DFT results

MoF6 on fluorinated monoclinic HfO2(-111) with 18.3 F/nm² (undissociated, 0.76 molecules/nm²) was studied in RPBE-D3//r2SCAN+rVV10 (remark: not checked against measurements; the surface is metastable, as it has a lower form; a bond of the surface opens), where its adsorption energy (negative if bound) equals -0.21 eV.
Within RPBE ΔSCF on r2SCAN+rVV10 geometries, a Si atom (in ISi; bonded to I, and to 3 Cu of the surface) of reacted SiI4 (split into ISi (on Cu) and 3 × I (on Cu)) on bare Cu(111) (coverage 1.14 per nm²) (remark: its lab check passed, but had no case like this; other products may be lower) is found to have a core-level Si 2p3/2 binding energy (from the Fermi level, calibrated to one measured line) of 99.43 eV.
gaseous ZrMeCl3 was studied in PBE0-D3(BJ), where its dipole moment equals 1.32 D, its HOMO energy equals -8.56 eV, its theoretical HOMO-LUMO gap equals 6.29 eV, its zero-point energy equals 99.1 kJ/mol, its standard entropy at 298 K equals 389 J/(mol K) and its harmonic wavenumber of the strongest infrared band equals 408 cm-1.
Ga on Si's site next to Sn on Si's site in diamond cubic Si (space group Fd-3m) (charge 0, spin 1/2, about C3v symmetry, nucleus: Si with 3 Si at 2.34 to 2.35 Å and 1 Sn at 2.53 Å, 2.53 Å from the atom with the most spin, mean of 3 alike) was studied in r2SCAN on HSE06 geometries (remark: probably depends on the cell's size; the isotropic part lacks core polarization), where its isotropic ²⁹Si hyperfine coupling a equals -1.06 MHz and its axial ²⁹Si hyperfine coupling b (A∥ = a + 2b) equals -3.20 MHz.
Within r2SCAN-D4//ωB97X-D3(BJ), the gas-phase ligand exchange Ru(EtCp)(dmpd) + Al(CH3)3 → Ru(EtCp)(CH3) + Al(dmpd)(CH3)2 (dmpd: 2,4-dimethylpentadienyl) (remark: not checked against measurements) is found to have a transition-state enthalpy at 298 K (relative to the separated reactants, singlet path, step 1 of 2) of 60.6 kJ/mol.
Within r2SCAN+rVV10, the 180° domain boundary on (10-10) in wurtzite Al0.250Ga0.750N (zigzag inversion domain boundary (IDB*), single random configuration of 216 sites) is found to have a mean bond length of Ga (inside a domain) of 1.943 Å, a mean bond length of Al (inside a domain) of 1.893 Å, a mean bond length of Ga (at the wall) of 1.937 Å and a mean bond length of Al (at the wall) of 1.887 Å.
the V + Te system (two neutral atoms in free space) (lowest-energy state found, μ > 0 for Te(δ+) polarity) was studied in scalar-relativistic r2SCAN, where its dipole moment (0.7 Å apart) equals 0.28 D, its dipole moment (0.8 Å apart) equals -3.00 D, its dipole moment (0.9 Å apart) equals -3.37 D, its dipole moment (1 Å apart) equals -2.74 D, its dipole moment (1.1 Å apart) equals -0.83 D and its dipole moment (1.2 Å apart) equals -0.68 D.
gaseous ReS2 (name: rhenium disulfide) was studied in CCSD(T)//ωB97X-D3(BJ) (remark: not checked against measurements), where its vertical electron affinity equals 2.53 eV, its adiabatic electron affinity equals 2.60 eV and its anion vertical detachment energy equals 2.68 eV.
Within r2SCAN+rVV10, a top Sc atom (originally bonded to 6 F) carrying 3 Cl (the surface has 3 F fewer) on ScF3 (100) facet at its site of sixfold coordination (1.62 nm² supercell) (remark: a state may be metastable) is found to have a Bader charge of the Sc atom of 2.17 e, a total Bader charge of the ligands of -2.10 e, an outward displacement of the Sc atom of -0.22 Å, a length of the Sc atom's shortest bond to the surface of 1.99 Å and a number of the Sc atom's remaining bonds to the surface of 3.
The removal of one surface atom as TiCl4(g) on hydroxylated anatase TiO2(001), with 4.7 terminal OH per nm², after adsorbing 4.7 HCl per nm² (1.28 nm² cell) was studied in rev-vdW-DF2//r2SCAN+rVV10 (remark: not checked against measurements; an upper bound), where its removal energy (at the easiest site found, with any ligands taken from the surface) equals 3.73 eV.
Within r2SCAN+rVV10, the P21/c monoclinic phase of HfO2 with Co dopants at 3.12% of cation sites and charge-neutralizing O vacancies at 1.56% of sites (unstressed, disorder represented by a single Hf31CoO63 quasirandom cell) is found to have a mean static permittivity (at fixed strain) of 17.0, a lowest principal static permittivity (at fixed strain) of 14.1, a middle principal static permittivity (at fixed strain) of 17.9 and a highest principal static permittivity (at fixed strain) of 19.1.
Within LAK on r2SCAN geometries, an O atom (bonded to 1 Ga and 2 Zn; 3.27 Å from the defect) at interstitial H (charge -1; as a hydroxyl; nearest metals Zn at 2.4 Å, Ga at 2.4 Å, Ga at 2.5 Å, Ga at 2.6 Å and In at 2.7 Å) in low-density amorphous InGaZnO4 (5.53 g/cm³) (remark: such values missed their lab check; a learned potential made the glass; metals trap two of the electrons, and in HSE06 such forms are almost never as stable as charge +1; includes a lasting rearrangement of the glass) is found to have a quadrupole coupling C_Q of ¹⁷O of 3.83 MHz.